DFT results

DFT (PBEsol) gives ZrTiO4 (Pmn21) (+1.6% biaxial strain in the (010) plane, other dimensions held) a mean distance to the nearest neighbour of 1.903 Å, a shortest distance from Ti to its first shell of neighbours of 1.807 Å and a longest distance from Ti to its first shell of neighbours of 2.030 Å.
PET-OMat-S (machine-learned potential) gives Sn3Ge5 (P3m1) a formation energy of 0.04 eV per atom.